Computed values

- LuTc$_2$SiC (Immm, orthorhombic): r2SCAN+rVV10 with HSE06's edges r2SCAN+rVV10 n-type SBH with GaN(10−10) using band edges from HSE06 1.46 eV, p-type Schottky barrier height on GaN(10−10) (r2SCAN+rVV10 with HSE06 band edges) 1.78 eV